Task: estimate the DFT (PBEsol) result for orthorhombic perovskite calcium zirconate (uniaxial strain ε = -0.8% along [010]).
Answer: strong optical absorption onset E_onset at 10 μm⁻¹ 4.400 eV, reflectivity at 589 nm 15.04 %, real part of the complex refractive index at 589 nm 2.267, extinction coefficient at 589 nm 0.000, real part of the complex refractive index at 193 nm 2.145 and extinction coefficient at 193 nm 1.549
Measurements on unstrained CaZrO3 (orthorhombic perovskite, Pnma) find a refractive index of 2.06 (at 589 nm, greatest principal value).

Task: estimate the TASK result for Ba2CdSe2F2 (space group P-4m2, tetragonal) (+3.6% shear deformation between [100] and [001]).
Answer: strong optical absorption onset E_onset at 10 μm⁻¹ 4.286 eV, reflectivity at 589 nm 11.88 %, real part of the complex refractive index at 589 nm 2.052, extinction coefficient at 589 nm 0.000, real part of the complex refractive index at 193 nm 2.071 and extinction coefficient at 193 nm 0.961

Q: What does PBE0 give for Sr4GeSeI2 (space group P2/m, monoclinic)?
A: The strong optical absorption onset E_onset at 10 μm⁻¹ is 2.345 eV, the reflectivity at 589 nm is 22.33 %, the real part of the complex refractive index at 589 nm is 2.741, the extinction coefficient at 589 nm is 0.350, the real part of the complex refractive index at 193 nm is 2.119 and the extinction coefficient at 193 nm is 1.103.

Q: What does DFT (PBEsol) give for Sc2MnTeO8 (space group Cmmm, orthorhombic) (FM)?
A: The strong optical absorption onset E_onset at 10 μm⁻¹ is 2.469 eV, the real part of the complex refractive index at 589 nm is 2.848, the extinction coefficient at 589 nm is 0.232 and the real part of the complex refractive index at 193 nm is 1.828.

Q: What does hybrid DFT (HSE06) give for MnBeZn2S4 (manganese beryllium zinc sulfide) (space group I-42m, tetragonal) (lattice fixed to that of MgBeZn2S4)?
A: The strong optical absorption onset E_onset at 10 μm⁻¹ is 4.896 eV, the reflectivity at 589 nm is 15.61 %, the real part of the complex refractive index at 589 nm is 2.306, the extinction coefficient at 589 nm is 0.000, the real part of the complex refractive index at 193 nm is 2.969 and the extinction coefficient at 193 nm is 1.186.

Q: What does DFT (PBEsol) give for In3Ga4AlN8 (indium gallium aluminum nitride) (space group Pm, monoclinic)?
A: The strong optical absorption onset E_onset at 10 μm⁻¹ is 2.745 eV, the reflectivity at 589 nm is 20.98 %, the real part of the complex refractive index at 589 nm is 2.643, the extinction coefficient at 589 nm is 0.328, the real part of the complex refractive index at 193 nm is 2.354 and the extinction coefficient at 193 nm is 1.312.

Task: estimate the r2SCAN+rVV10 result for Sb4Se2S3 (space group C2/c, monoclinic).
Answer: strong optical absorption onset E_onset at 10 μm⁻¹ 1.585 eV, reflectivity at 589 nm 38.50 %, real part of the complex refractive index at 589 nm 3.877, real part of the complex refractive index at 193 nm 1.420 and extinction coefficient at 193 nm 1.816

Task: estimate the evGW0@r2SCAN result for RhAsS (space group Pmn2_1, orthorhombic).
Answer: strong optical absorption onset E_onset at 10 μm⁻¹ 1.996 eV, reflectivity at 589 nm 46.64 %, real part of the complex refractive index at 589 nm 5.185, extinction coefficient at 589 nm 0.784, real part of the complex refractive index at 193 nm 1.620 and extinction coefficient at 193 nm 2.457

Q: What does TASK give for MgCdPb2O4 (magnesium cadmium lead oxide) (space group Pmm2, orthorhombic)?
A: The strong optical absorption onset E_onset at 10 μm⁻¹ is 3.288 eV, the reflectivity at 589 nm is 14.01 %, the real part of the complex refractive index at 589 nm is 2.196, the extinction coefficient at 589 nm is 0.000, the real part of the complex refractive index at 193 nm is 2.149 and the extinction coefficient at 193 nm is 0.965.

Q: What does DFT (r2SCAN) give for magnesium acetylide (space group P4_2/mnm, tetragonal) ((001) biaxial strain, ε = -0.8%)?
A: The strong optical absorption onset E_onset at 10 μm⁻¹ is 5.004 eV, the reflectivity at 589 nm is 13.47 %, the real part of the complex refractive index at 589 nm is 2.160, the extinction coefficient at 589 nm is 0.000, the real part of the complex refractive index at 193 nm is 2.963 and the extinction coefficient at 193 nm is 1.851.

Q: What does hybrid DFT (HSE06) give for K2SrPbSi2O7 (space group P3, trigonal)?
A: The strong optical absorption onset E_onset at 10 μm⁻¹ is 5.145 eV, the reflectivity at 589 nm is 7.231 %, the real part of the complex refractive index at 589 nm is 1.736, the extinction coefficient at 589 nm is 0.000, the real part of the complex refractive index at 193 nm is 2.063 and the extinction coefficient at 193 nm is 0.587.

Q: What does GW (G0W0@PBEsol) give for Cs3H2F (space group P-3m1)?
A: The strong optical absorption onset E_onset at 10 μm⁻¹ is 5.186 eV, the reflectivity at 589 nm is 5.282 %, the real part of the complex refractive index at 589 nm is 1.597, the extinction coefficient at 589 nm is 0.000, the real part of the complex refractive index at 193 nm is 1.733 and the extinction coefficient at 193 nm is 0.286.

Task: estimate the GW (G0W0@HSE06) result for CdTiSi2O7 (space group C2, monoclinic) (lattice fixed to that of CdZrSi2O7).
Answer: strong optical absorption onset E_onset at 10 μm⁻¹ 5.351 eV, reflectivity at 589 nm 8.757 %, real part of the complex refractive index at 589 nm 1.841, extinction coefficient at 589 nm 0.000, real part of the complex refractive index at 193 nm 1.955 and extinction coefficient at 193 nm 0.772

Task: estimate the HSEsol result for ScHSSe (space group Cmc2_1, orthorhombic) ((010) biaxial strain, ε = +2%).
Answer: strong optical absorption onset E_onset at 10 μm⁻¹ 3.070 eV, reflectivity at 589 nm 18.52 %, real part of the complex refractive index at 589 nm 2.511, extinction coefficient at 589 nm 0.000, real part of the complex refractive index at 193 nm 1.704 and extinction coefficient at 193 nm 1.359

Task: estimate the mBJ result for LuScCu2O2Se2 (space group P4mm, tetragonal).
Answer: strong optical absorption onset E_onset at 10 μm⁻¹ 2.371 eV, reflectivity at 589 nm 27.16 %, real part of the complex refractive index at 589 nm 3.176, extinction coefficient at 589 nm 0.029, real part of the complex refractive index at 193 nm 2.509 and extinction coefficient at 193 nm 1.823

Q: What does hybrid DFT (HSE06) give for SrPbHf2O6 (strontium lead hafnium oxide) (space group Imm2, orthorhombic) (+1.5% (100) biaxial strain, out-of-plane dimension fixed)?
A: The strong optical absorption onset E_onset at 10 μm⁻¹ is 5.190 eV, the reflectivity at 589 nm is 12.75 %, the real part of the complex refractive index at 589 nm is 2.111, the extinction coefficient at 589 nm is 0.000, the real part of the complex refractive index at 193 nm is 2.905 and the extinction coefficient at 193 nm is 1.010.

Task: estimate the RS-DDH result for LaYbH2O4 (space group Pm, monoclinic).
Answer: strong optical absorption onset E_onset at 10 μm⁻¹ 7.166 eV, reflectivity at 589 nm 8.361 %, real part of the complex refractive index at 589 nm 1.813, extinction coefficient at 589 nm 0.000, real part of the complex refractive index at 193 nm 2.122 and extinction coefficient at 193 nm 0.007

Task: estimate the DD-RSH-CAM result for AgBGeS4 (space group I-4, tetragonal).
Answer: strong optical absorption onset E_onset at 10 μm⁻¹ 3.759 eV, reflectivity at 589 nm 19.12 %, real part of the complex refractive index at 589 nm 2.554, extinction coefficient at 589 nm 0.000, real part of the complex refractive index at 193 nm 2.871 and extinction coefficient at 193 nm 1.379

Task: estimate the DFT (PBEsol) result for ZnN6 (zinc nitride) (space group C2, monoclinic) (at p = 4 GPa).
Answer: strong optical absorption onset E_onset at 10 μm⁻¹ 3.595 eV, reflectivity at 589 nm 15.99 %, real part of the complex refractive index at 589 nm 2.332, extinction coefficient at 589 nm 0.000, real part of the complex refractive index at 193 nm 0.906 and extinction coefficient at 193 nm 1.834

Q: What does DFT (PBEsol) give for ordered Mg0.8Zn0.2Se (space group R-3m, rhombohedral)?
A: The strong optical absorption onset E_onset at 10 μm⁻¹ is 2.874 eV, the reflectivity at 589 nm is 27.80 %, the real part of the complex refractive index at 589 nm is 3.230, the extinction coefficient at 589 nm is 0.042, the real part of the complex refractive index at 193 nm is 2.159 and the extinction coefficient at 193 nm is 2.276.

Q: What does hybrid DFT (HSE06) give for Ba5Bi2OSe (space group P4/mmm, tetragonal)?
A: The strong optical absorption onset E_onset at 10 μm⁻¹ is 1.908 eV, the reflectivity at 589 nm is 29.56 %, the real part of the complex refractive index at 589 nm is 3.212, the extinction coefficient at 589 nm is 0.706, the real part of the complex refractive index at 193 nm is 1.424 and the extinction coefficient at 193 nm is 1.364.

Task: estimate the DFT (PBEsol) result for AgInOS (space group P2_1/c, monoclinic) (lattice fixed to that of AgGaOS).
Answer: strong optical absorption onset E_onset at 10 μm⁻¹ 2.470 eV, reflectivity at 589 nm 24.28 %, real part of the complex refractive index at 589 nm 2.905, extinction coefficient at 589 nm 0.314, real part of the complex refractive index at 193 nm 1.799 and extinction coefficient at 193 nm 1.435

Q: What does RS-DDH give for cubic perovskite lead metastannate?
A: The strong optical absorption onset E_onset at 10 μm⁻¹ is 4.681 eV, the reflectivity at 589 nm is 15.40 %, the real part of the complex refractive index at 589 nm is 2.292, the extinction coefficient at 589 nm is 0.000, the real part of the complex refractive index at 193 nm is 2.074 and the extinction coefficient at 193 nm is 1.429.

Q: What does DFT (r2SCAN) give for Al2B6N5P3 (space group P3m1) (+2% uniaxial strain along [1-100])?
A: The strong optical absorption onset E_onset at 10 μm⁻¹ is 3.676 eV, the reflectivity at 589 nm is 21.51 %, the real part of the complex refractive index at 589 nm is 2.730, the extinction coefficient at 589 nm is 0.026, the real part of the complex refractive index at 193 nm is 3.092 and the extinction coefficient at 193 nm is 1.436.

Q: What does sX-LDA give for AlB2N3 (space group P6_3mc, hexagonal)?
A: The strong optical absorption onset E_onset at 10 μm⁻¹ is 6.708 eV, the reflectivity at 589 nm is 12.68 %, the real part of the complex refractive index at 589 nm is 2.106, the extinction coefficient at 589 nm is 0.000, the real part of the complex refractive index at 193 nm is 2.617 and the extinction coefficient at 193 nm is 0.010.

Task: estimate the hybrid DFT (HSE06) result for Sr2AlTaO6 (space group P4/mmm) (P4/mmm order with 33% unlike pairs).
Answer: strong optical absorption onset E_onset at 10 μm⁻¹ 5.057 eV, reflectivity at 589 nm 10.77 %, real part of the complex refractive index at 589 nm 1.977, extinction coefficient at 589 nm 0.000, real part of the complex refractive index at 193 nm 2.460 and extinction coefficient at 193 nm 0.612

Q: What does hybrid DFT (HSE06) give for SrBi2S4 (strontium bismuth sulfide) (space group Cmcm, orthorhombic)?
A: The strong optical absorption onset E_onset at 10 μm⁻¹ is 2.505 eV, the reflectivity at 589 nm is 33.18 %, the real part of the complex refractive index at 589 nm is 3.713, the extinction coefficient at 589 nm is 0.126, the real part of the complex refractive index at 193 nm is 1.213 and the extinction coefficient at 193 nm is 1.575.

Task: estimate the DD-r2SCANH result for SrBi2O6 (space group P-31m) (+3% uniaxial strain along [11-20], other dimensions held).
Answer: strong optical absorption onset E_onset at 10 μm⁻¹ 3.870 eV, reflectivity at 589 nm 11.38 %, real part of the complex refractive index at 589 nm 2.018, extinction coefficient at 589 nm 0.000, real part of the complex refractive index at 193 nm 2.030 and extinction coefficient at 193 nm 0.451

Q: What does GW (G0W0@r2SCAN) give for CuCd2GaS4 (copper cadmium gallium sulfide) (space group Pmn2_1, orthorhombic)?
A: The strong optical absorption onset E_onset at 10 μm⁻¹ is 3.036 eV, the reflectivity at 589 nm is 20.53 %, the real part of the complex refractive index at 589 nm is 2.627, the real part of the complex refractive index at 193 nm is 2.462 and the extinction coefficient at 193 nm is 1.709.

Q: What does rev-vdW-DF2 give for CN2OSe2 (space group P2_12_12_1, orthorhombic)?
A: The strong optical absorption onset E_onset at 10 μm⁻¹ is 1.658 eV, the reflectivity at 589 nm is 34.72 %, the real part of the complex refractive index at 589 nm is 2.188, the extinction coefficient at 589 nm is 1.801, the real part of the complex refractive index at 193 nm is 1.901 and the extinction coefficient at 193 nm is 0.892.

Q: What does DFT (r2SCAN) give for tetragonal strontium stannate (space group I4/mcm, tetragonal) (uniaxial strain ε = -1.2% along [110])?
A: The strong optical absorption onset E_onset at 10 μm⁻¹ is 4.181 eV, the reflectivity at 589 nm is 11.33 %, the real part of the complex refractive index at 589 nm is 2.015, the extinction coefficient at 589 nm is 0.000, the real part of the complex refractive index at 193 nm is 2.302 and the extinction coefficient at 193 nm is 0.329.

Task: estimate the revTPSS result for BaSb3 (space group P21/c).
Answer: strong optical absorption onset E_onset at 10 μm⁻¹ 0.874 eV, reflectivity at 589 nm 48.05 %, real part of the complex refractive index at 589 nm 3.650, extinction coefficient at 589 nm 2.546, real part of the complex refractive index at 193 nm 0.848 and extinction coefficient at 193 nm 1.929